r²SCAN gives Hf4VZn3 [P4/mmm] an average partial charge on hafnium by Bader partitioning of 0.94 e, an average partial charge on vanadium by Bader partitioning of -0.49 e and an average partial charge on zinc by Bader partitioning of -1.09 e.
r2SCAN+U+rVV10 predicts that KFeBr₃ [Pnma] has an average partial charge on potassium by Bader partitioning of 0.85 e, an average partial charge on iron by Bader partitioning of 1.25 e and an average partial charge on bromine by Bader partitioning of -0.70 e.
r²SCAN predicts that Al₆C₃N₂ [R3̄m] has an average partial charge on aluminum by Bader partitioning of 2.41 e, an average partial charge on carbon by Bader partitioning of -3.17 e and an average partial charge on nitrogen by Bader partitioning of -2.47 e.
r²SCAN predicts that Hf₂PS [R3m] has an average partial charge on hafnium by Bader partitioning of 1.66 e, an average partial charge on phosphorus by Bader partitioning of -1.86 e and an average partial charge on sulfur by Bader partitioning of -1.47 e.
r²SCAN gives Ag₃Ga₃Al₂ [C2/m] an average partial charge on silver by Bader partitioning of -0.80 e, an average partial charge on gallium by Bader partitioning of -0.02 e and an average partial charge on aluminum by Bader partitioning of 1.24 e.
r²SCAN predicts that Li₃DySb₂ [P3̄m1] has an average partial charge on lithium by Bader partitioning of 0.86 e, an average partial charge on dysprosium by Bader partitioning of 1.66 e and an average partial charge on antimony by Bader partitioning of -2.12 e.
r2SCAN+rVV10 predicts that KGaPaBr6 [P-31c] has an average partial charge on potassium by Bader partitioning of 0.86 e, an average partial charge on gallium by Bader partitioning of 0.70 e, an average partial charge on protactinium by Bader partitioning of 2.32 e and an average partial charge on bromine by Bader partitioning of -0.65 e.
r²SCAN gives Mg₂ZrIr₂ [Cmmm] an average partial charge on magnesium by Bader partitioning of 1.29 e, an average partial charge on zirconium by Bader partitioning of 1.78 e and an average partial charge on iridium by Bader partitioning of -2.18 e.